Q: What does DD-PBE0 on HSE06 geometries give for the Te-F pair (Te<sub>Si</sub>–F<sub>i</sub>) in elemental silicon (charge 0, spin 1/2, about C3v symmetry, nucleus: Si with 4 Si at 2.35 to 2.36 Å, 5.79 Å from the atom with the most spin, mean of 6 alike) (remark: the cell is far too small for this state; sensitive to the k-mesh; the isotropic part lacks core polarization)?
A: The isotropic ²⁹Si hyperfine coupling a is -17.9 MHz and the axial ²⁹Si hyperfine coupling b (A∥ = a + 2b) is -0.32 MHz.

Task: estimate the DFT-HSE06 result for C-site Cl adjacent to Si-site vanadium in 4H-carborundum (4H polytype, charge 0, spin 1, on the quasi-cubic site of C and the quasi-cubic site of Si, about Cs symmetry, nucleus: Si with 4 C at 1.84 to 1.93 Å, 2.7 Å from the atom with the most spin, mean of 2 alike) (remark: the isotropic part lacks core polarization).
Answer: isotropic ²⁹Si hyperfine coupling a -17.9 MHz and axial ²⁹Si hyperfine coupling b (A∥ = a + 2b) -0.81 MHz